DFT results

We ran GGA-PBEsol on Sc2CuAg (P4/mmm) (remark: doubtful: the cell and its end members may not have kept one structure) and found that its energy of mixing from ScAg and ScCu in the Pm-3m structure is 24.94 meV/atom.
We ran MN15-L on CdZnMg₂Li₄As₄ (I4̄2m) (remark: doubtful) and found that its electron effective mass is 0.32 electron masses.